First-principles data

GFN1-xTB (tight binding) predicts that ordered W0.5Mo0.5S1.5Se0.5 in Cm (+4.5% shear strain between [001] and [010]) (remark: doubtful: it relaxed to a cell whose proportions differ from the given one's by over 8%) has a strain energy Es of 7.711 meV atom⁻¹ and a shear component of the stress tensor of 3.117 GPa.

GFN1-xTB (tight binding) gives Ga2InN3 in P-3m1 (+2% uniaxial strain along [11-20], other dimensions held) a strain energy Es of 2.986 meV atom⁻¹ and a σ (uniaxial, tension positive) of 3.868 GPa.

PET-OMat-S (machine-learned potential) predicts that ordered In0.5Ga0.5N in Cm (-1.5% uniaxial strain along [001]) has a strain energy Es of 2.267 meV atom⁻¹ and a σ (uniaxial, tension positive) of -3.454 GPa.

PET-OMat-S (machine-learned potential) gives Ba3Al2Sn2 in Immm (+2.4% biaxial strain in the (001) plane) a strain energy Es of 7.372 meV atom⁻¹ and an average in-plane stress (tensile positive) of 1.344 GPa.

PET-MAD-S 1.6 (machine-learned potential) gives Ge7SeTe6 in R3 (-3.6% biaxial strain in the (0001) plane, other dimensions held) a strain energy Es of 23.33 meV atom⁻¹ and an average in-plane stress (tensile positive) of -4.108 GPa.

MACE-MPA-0 (machine-learned potential) gives BiSb in R3m (+4.5% uniaxial strain along [0001], other dimensions held) (remark: doubtful: it relaxed to a cell whose proportions differ from the given one's by over 8%) a strain energy Es of 6.690 meV atom⁻¹ and a σ (uniaxial, tension positive) of 1.306 GPa.

PET-OMat-S (machine-learned potential) gives TaAg3 in Pm-3m (-1.5% uniaxial strain along [111]) a strain energy Es of 1.350 meV atom⁻¹ and a σ (uniaxial, tension positive) of -1.449 GPa.

GFN1-xTB (tight binding) gives ordered In0.4Ga0.4Al0.2P in Cm (-2% biaxial strain in the (010) plane) a strain energy Es of 8.027 meV atom⁻¹ and an average in-plane stress (tensile positive) of -2.769 GPa.

PET-OMat-S+D3(BJ) (machine-learned potential) gives rutile germanium(IV) oxide (+1.6% biaxial strain in the (001) plane) a strain energy Es of 4.911 meV atom⁻¹ and an average in-plane stress (tensile positive) of 4.890 GPa.

PET-OMAD-S (machine-learned potential) gives LiAg3O2 in Ibam (+1.5% biaxial strain in the (001) plane) a strain energy Es of 2.443 meV atom⁻¹ and an average in-plane stress (tensile positive) of 1.890 GPa.

PET-OMat-S (machine-learned potential) gives HfNb4C2N3 in R3m (+1.6% biaxial strain in the (0001) plane) a strain energy Es of 6.579 meV atom⁻¹ and an average in-plane stress (tensile positive) of 5.954 GPa.

PET-OMAD-S (machine-learned potential) gives Ti3CN2 in P-3m1 (+1% biaxial strain in the (11-20) plane) a strain energy Es of 3.195 meV atom⁻¹ and an average in-plane stress (tensile positive) of 5.287 GPa.

PET-MAD-S 1.6 (machine-learned potential) predicts that BaZrSb6 in C2/m (-2.4% biaxial strain in the (001) plane) has a strain energy Es of 6.339 meV atom⁻¹ and an average in-plane stress (tensile positive) of -1.307 GPa.

GGA-PBE predicts that Zn3PbSn2P6 in P-4m2 (-3.6% biaxial strain in the (100) plane, other dimensions held) has a strain energy Es of 32.25 meV atom⁻¹ and an average in-plane stress (tensile positive) of -6.412 GPa.

r²SCAN gives zinc-blende ZnS in F-43m (+3.6% shear strain between [001] and [110]) a strain energy Es of 3.964 meV atom⁻¹ and a shear component of the stress tensor of 1.802 GPa.

r²SCAN predicts that lonsdaleite germanium (+3.6% biaxial strain in the (10-10) plane, other dimensions held) has a strain energy Es of 31.10 meV atom⁻¹ and an average in-plane stress (tensile positive) of 5.508 GPa.

GGA-PBEsol gives Mg2ZnO3 in I4/mmm (-0.8% uniaxial strain along [100]) a strain energy Es of 0.581 meV atom⁻¹ and a σ (uniaxial, tension positive) of -2.231 GPa.

PET-OMat-S (machine-learned potential) gives PtNiGeSi in Pm (+1% biaxial strain in the (100) plane) a strain energy Es of 1.459 meV atom⁻¹ and an average in-plane stress (tensile positive) of 1.587 GPa.

PET-MAD-S 1.6 (machine-learned potential) gives TiWO5 in Pm (-3.6% uniaxial strain along [001]) a strain energy Es of 6.283 meV atom⁻¹ and a σ (uniaxial, tension positive) of -5.146 GPa.

PET-OMat-S (machine-learned potential) predicts that Ni2AuSn in P4/mmm (+3.6% biaxial strain in the (001) plane) has a strain energy Es of 9.363 meV atom⁻¹ and an average in-plane stress (tensile positive) of 2.579 GPa.

PET-OMat-S+D3(BJ) (machine-learned potential) gives HgFeAl4Se8 in F-43m (+0.75% biaxial strain in the (001) plane) a strain energy Es of 0.559 meV atom⁻¹ and an average in-plane stress (tensile positive) of 0.505 GPa.

r²SCAN gives hexagonal tungsten silicide (+1% biaxial strain in the (11-20) plane) a strain energy Es of 4.374 meV atom⁻¹ and an average in-plane stress (tensile positive) of 5.202 GPa.

r2SCAN+D3(BJ)-ATM gives ordered InP0.25As0.75 in Cmm2 (+3.6% biaxial strain in the (100) plane) a strain energy Es of 25.45 meV atom⁻¹ and an average in-plane stress (tensile positive) of 3.923 GPa.

MACE-MPA-0 (machine-learned potential) gives Ga2Al4PAs5 in P3m1 (+2.4% shear strain between [0001] and [1-100]) a strain energy Es of 1.183 meV atom⁻¹ and a shear component of the stress tensor of 0.684 GPa.

PBE+D3(BJ) gives ordered HfS0.25Se1.5Te0.25 in Pm (+1.2% biaxial strain in the (001) plane) a strain energy Es of 2.735 meV atom⁻¹ and an average in-plane stress (tensile positive) of 1.476 GPa.

PET-OMat-S (machine-learned potential) gives a freestanding sheet of GeSb2SeTe3 (-2.4% biaxial strain in its plane) a strain energy Es of 6.090 meV atom⁻¹ and an average in-plane stress σ2D (+ tensile, − compressive) of -1.951 N/m.

r2SCAN+rVV10 predicts that ScGeBi3Se7 in P3m1 (+1.8% shear strain between [0001] and [11-20]) has a strain energy Es of 0.451 meV atom⁻¹ and a shear component of the stress tensor of 0.302 GPa.

r²SCAN gives Ga3V3N8 in P-6 (+1.6% uniaxial strain along [11-20], other dimensions held) a strain energy Es of 2.333 meV atom⁻¹ and a σ (uniaxial, tension positive) of 3.617 GPa.

SevenNet-l3i5 (machine-learned potential) gives HfZrO4 in Pmmn (+1.6% uniaxial strain along [100], other dimensions held) a strain energy Es of 3.057 meV atom⁻¹ and a σ (uniaxial, tension positive) of 5.244 GPa.

GGA-PBEsol gives indium gallium zinc oxide (InGaZnO4) in R3m (+2% biaxial strain in the (0001) plane) a strain energy Es of 6.973 meV atom⁻¹ and an average in-plane stress (tensile positive) of 4.790 GPa.

PET-OMat-S (machine-learned potential) gives MnGaGe in P4/nmm (-1% biaxial strain in the (100) plane) a strain energy Es of 1.477 meV atom⁻¹ and an average in-plane stress (tensile positive) of -1.618 GPa.

CHGNet 0.3.0 (machine-learned potential) gives LaNiBN in P4/nmm (+2.4% biaxial strain in the (110) plane, other dimensions held) a strain energy Es of 10.96 meV atom⁻¹ and an average in-plane stress (tensile positive) of 4.906 GPa.